Within DFT-HSE06, Sc3Ru2Ga in P4/mmm is found to have a bulk modulus of 126 GPa. IrRh₄In₅ in P4/mmm was studied in DFT-PBEsol, where its bulk modulus equals 180 GPa. Within PET-MAD-S 1.6 (machine-learned potential), Sc₅CuSe₅S₃ in Cm is found to have a bulk modulus of 67 GPa. ordered Ta₂.₅Nb₀.₅Cd₂ in Cmmm was studied in PET-MAD-S 1.6 (machine-learned potential), where its bulk modulus equals 120 GPa. Within DFT-r2SCAN, LiCuAl₂Se₄ in I4̄2m is found to have a bulk modulus of 56 GPa. Ti₃Mo₂C₅ in C2/m was studied in DFT-PBEsol, where its bulk modulus equals 310 GPa. NbOBrI₂ in C2 was studied in MACE-MPA-0+D3(BJ) (machine-learned potential), where its bulk modulus equals 18 GPa. Co₂NiAu₆Ga₆ in R3 was studied in PET-OMat-S (machine-learned potential), where its bulk modulus equals 102 GPa. Zn₂PBr in I4̄2d was studied in DFT-r2SCAN, where its bulk modulus equals 48 GPa. Within PET-OMat-S (machine-learned potential), Sc₂ZrNiAu₂Al₃ in Amm2 is found to have a bulk modulus of 109 GPa. Within DFT-r2SCAN, Cs₂KInBr₄ in I4/mmm is found to have a bulk modulus of 14 GPa. Y₄SiSeS₂ in P2/m was studied in DFT-HSE06, where its bulk modulus equals 83 GPa. ScRhPtIn in I4̄m2 was studied in DFT-PBEsol, where its bulk modulus equals 168 GPa. BaSrAu₃ in Amm2 was studied in PET-OMAD-S (machine-learned potential), where its bulk modulus equals 43 GPa. ordered V₂Al₀.₂₅Ga₀.₇₅ in Immm was studied in PET-MAD-S 1.6 (machine-learned potential), where its bulk modulus equals 152 GPa. InGa3As2Sb2 in Cmm2 was studied in PET-OMAD-S (machine-learned potential), where its bulk modulus equals 52 GPa.